Calculations on an H atom (neighbours Zn at 1.72 Å (which has 3 O), In at 1.84 Å (4 O); nearest O at 2.89 and 2.90 Å) at an O vacancy holding two H (charge 0; as two H on metals; the missing O was bonded to 1 In, 1 Ga and 1 Zn; nearest metals Ga at 1.7 Å, Zn at 2.0 Å, In at 2.6 Å, Zn at 3.0 Å and In at 3.6 Å) in low-density a-InGaZnO₄ (ρ = 5.24 g/cm³) with LAK on r²SCAN geometries (remark: such values missed their lab check, which had only other elements; a learned potential made the glass; includes a lasting rearrangement of the glass) yield a NQCC C_Q for ²H of 0.066 MHz and an asymmetry parameter of the nuclear quadrupole interaction of 0.29.